{"formula": "Al3PO7", "sg": "R3m", "xc": "DFT-HSE06", "calculated band gap E_g [eV]": 7.41}
{"formula": "WZnAl2", "sg": "I-4m2", "case": "+1% biaxial strain in the (001) plane", "xc": "PET-OMat-S (machine-learned potential)", "lowest zone-center optical phonon frequency (negative if imaginary) [cm⁻¹]": 132.0}
{"formula": "Ca₂Na₂SeTeF₂", "sg": "P4mm", "xc": "SevenNet-0 (machine-learned potential)", "arithmetic mean of the Voigt and Reuss shear moduli [GPa]": 7.46, "polycrystalline Young's modulus (Hill) [GPa]": 21.14, "second-order elastic constant C11 [GPa]": 71.57, "second-order elastic constant C12 [GPa]": 29.17, "second-order elastic constant C13 [GPa]": 30.36, "second-order elastic constant C33 [GPa]": 60.05}
{"formula": "δ-Al₃Ni₂", "case": "-1% uniaxial deformation along [11-20]", "xc": "DFT-r2SCAN", "lowest zone-center optical phonon frequency (negative if imaginary) [cm⁻¹]": 208.1}
{"formula": "LaNiPdAs₂", "sg": "I-4m2", "case": "ε_biax = +1.5% in the (110) plane", "xc": "DFT-PBEsol", "electronic density of states near the Fermi level (within about 0.2 eV) [states/eV per atom]": 0.413, "strain energy per atom [meV atom⁻¹]": 3.848, "mean biaxial stress (tension positive) [GPa]": 2.229}
{"formula": "L12 PtPd₃", "sg": "Pm-3m", "xc": "rSCAN", "calculated band gap E_g [eV]": 0.00}
{"formula": "Ba₂CaB₂O₆", "sg": "R-3m", "xc": "DFT-r2SCAN", "electron effective mass [mₑ]": 0.53}
{"formula": "MgZn₂Sc₂O₆", "sg": "R3m", "xc": "DFT-r2SCAN", "average volume per atom [Å^3/atom]": 12.1}